[DFT (PBEsol)] GeSi3 (space group Fmm2): isotropic shear modulus μ (Hill approximation) = 42.98 GPa, Young's modulus (Voigt–Reuss–Hill average) = 108.6 GPa
[SevenNet-l3i5 (machine-learned potential)] HfTiTaN3 (space group P3m1): isotropic shear modulus μ (Hill approximation) = 84.91 GPa, Young's modulus (Voigt–Reuss–Hill average) = 230.7 GPa, C11 = 389.3 GPa, C12 = 217.7 GPa, C13 = 228.3 GPa, C33 = 324.2 GPa